Crystal & Symmetry & System & Method & Remark & Result \\
\hline
β-silicon nitride & No. 176 & O–O defect pair (O_i–O_i), charge 0, C1 symmetry, atom: the defect's O with the shorter distance to its nearest Si, with 2 Si as neighbours & r²SCAN & further local modes may be missing & Einstein frequency along the stiffest axis (all other atoms fixed) 846 cm^-1; single-atom vibrational frequency along the axis of intermediate stiffness with all other atoms frozen 499 cm^-1; lowest principal Einstein frequency of the atom with the rest of the lattice held fixed 444 cm^-1 \\
alpha-quartz SiO2 & P3221 & F on O's site next to a vacancy of Si, charge -3, C1 symmetry, atom: the defect's F, with 1 Si as neighbours & r²SCAN & further local modes may be missing & Einstein frequency along the stiffest axis (all other atoms fixed) 743 cm^-1; single-atom vibrational frequency along the axis of intermediate stiffness with all other atoms frozen 240 cm^-1; lowest principal Einstein frequency of the atom with the rest of the lattice held fixed 215 cm^-1 \\
wurtzite ZnO & P63mc & Li on Zn's site next to interstitial H, charge 0, C3v symmetry, atom: the defect's H, with 1 O as neighbours & r²SCAN & - & Einstein frequency along the stiffest axis (all other atoms fixed) 3632 cm^-1; single-atom vibrational frequency along the axis of intermediate stiffness with all other atoms frozen 627 cm^-1; lowest principal Einstein frequency of the atom with the rest of the lattice held fixed 622 cm^-1 \\
4H-SiC & P63mc & F on C's site next to interstitial O, 4H polytype, charge +1, Cs symmetry, atom: the defect's O, with 2 Si as neighbours & r²SCAN & - & Einstein frequency along the stiffest axis (all other atoms fixed) 922 cm^-1; single-atom vibrational frequency along the axis of intermediate stiffness with all other atoms frozen 570 cm^-1; lowest principal Einstein frequency of the atom with the rest of the lattice held fixed 321 cm^-1 \\
diamond cubic silicon & No. 227 & Au–H defect pair (Au_Si–H_i), charge +1, C1 symmetry, atom: the defect's H, with 1 Si and 1 Au as neighbours & r²SCAN & a nearby empty level may soften the modes too much & Einstein frequency along the stiffest axis (all other atoms fixed) 1508 cm^-1; single-atom vibrational frequency along the axis of intermediate stiffness with all other atoms frozen 1136 cm^-1; lowest principal Einstein frequency of the atom with the rest of the lattice held fixed 397 cm^-1 \\
beta-gallium(III) oxide & - & C–H defect pair (C_O–H_i), charge +3, at a 3-fold site of O, C1 but nearly Cs symmetry, atom: the defect's C, with 1 H, 2 O and 1 Ga as neighbours & r²SCAN & - & Einstein frequency along the stiffest axis (all other atoms fixed) 1101 cm^-1; single-atom vibrational frequency along the axis of intermediate stiffness with all other atoms frozen 869 cm^-1; lowest principal Einstein frequency of the atom with the rest of the lattice held fixed 697 cm^-1 \\
monoclinic zirconium dioxide & No. 14 & N–Nb defect pair (N_O–Nb_Zr), charge 0, at a 4-fold site of O, C1 symmetry, atom: the defect's N, with 1 Nb, 3 Zr and 4 O as neighbours & HSE06 at r²SCAN's lattice & - & Einstein frequency along the stiffest axis (all other atoms fixed) 689 cm^-1 \\
alpha-gallium(III) nitride & - & H–H defect pair (H_i–H_i), charge 0, C3v symmetry, atom: the other of the defect's two H, with 1 H as neighbours & r²SCAN & - & Einstein frequency along the stiffest axis (all other atoms fixed) 3221 cm^-1; single-atom vibrational frequency along the axis of intermediate stiffness with all other atoms frozen 713 cm^-1; lowest principal Einstein frequency of the atom with the rest of the lattice held fixed 708 cm^-1 \\
monoclinic HfO2 & P21/c & Nb on Hf's site next to interstitial N, charge 0, at a 3-fold site of O, C1 symmetry, atom: the defect's N, with 1 O, 1 Nb and 2 Hf as neighbours & r²SCAN & the structure may be metastable in r2SCAN & Einstein frequency along the stiffest axis (all other atoms fixed) 795 cm^-1; single-atom vibrational frequency along the axis of intermediate stiffness with all other atoms frozen 569 cm^-1; lowest principal Einstein frequency of the atom with the rest of the lattice held fixed 423 cm^-1 \\
sapphire (aluminum oxide) & - & Al-site Si (Si_Al), charge +1, C3 symmetry, atom: the defect's Si, with 6 O as neighbours & HSE06 at r²SCAN's lattice & - & Einstein frequency along the stiffest axis (all other atoms fixed) 533 cm^-1 \\
InGaZnO4 & P2/m & F on O's site next to N on O's site, Ga and Zn ordered in rows, charge 0, C1 symmetry, atom: the defect's F, with 1 Ga and 2 Zn as neighbours & r²SCAN & - & Einstein frequency along the stiffest axis (all other atoms fixed) 416 cm^-1; single-atom vibrational frequency along the axis of intermediate stiffness with all other atoms frozen 287 cm^-1; lowest principal Einstein frequency of the atom with the rest of the lattice held fixed 251 cm^-1 \\
zircon-type hafnium orthosilicate & - & Al–P defect pair (Al_Si–P_Si), charge 0, Cs symmetry, atom: the defect's P, with 4 O as neighbours & r²SCAN & - & Einstein frequency along the stiffest axis (all other atoms fixed) 808 cm^-1; single-atom vibrational frequency along the axis of intermediate stiffness with all other atoms frozen 709 cm^-1; lowest principal Einstein frequency of the atom with the rest of the lattice held fixed 700 cm^-1 \\
Si2N2O & Cmc21 & N on O's site next to interstitial H, charge 0, Cs symmetry, atom: the defect's H, with 1 N as neighbours & r²SCAN & - & Einstein frequency along the stiffest axis (all other atoms fixed) 3399 cm^-1; single-atom vibrational frequency along the axis of intermediate stiffness with all other atoms frozen 1164 cm^-1; lowest principal Einstein frequency of the atom with the rest of the lattice held fixed 359 cm^-1 \\
bixbyite indium(III) oxide & No. 206 & In-site Li (Li_In), charge -2, C2 symmetry, atom: the defect's Li, with 6 O as neighbours & PBEsol at r²SCAN's lattice & - & Einstein frequency along the stiffest axis (all other atoms fixed) 305 cm^-1 \\
zinc blende indium(III) phosphide & No. 216 & N–O defect pair (N_P–O_P), charge 0, Cs symmetry, atom: the defect's N, with 4 In as neighbours & r²SCAN & - & Einstein frequency along the stiffest axis (all other atoms fixed) 438 cm^-1; single-atom vibrational frequency along the axis of intermediate stiffness with all other atoms frozen 434 cm^-1; lowest principal Einstein frequency of the atom with the rest of the lattice held fixed 388 cm^-1 \\
2H-molybdenum disulphide & No. 194 & S-site C (C_S), 2H polytype, at the measured lattice, charge 0, C3v symmetry, atom: the defect's C, with 3 Mo as neighbours & r²SCAN & - & Einstein frequency along the stiffest axis (all other atoms fixed) 605 cm^-1; single-atom vibrational frequency along the axis of intermediate stiffness with all other atoms frozen 597 cm^-1; lowest principal Einstein frequency of the atom with the rest of the lattice held fixed 569 cm^-1 \\